Calculated properties

SevenNet-l3i5 (machine-learned potential) predicts that the Sb_Sn defect in Ta-Fe-Sn compound TaFe2Sn (Fm-3m, #225) (1 in 8) (remark: not the ground state) has a ΔE_sub of 0.46 eV.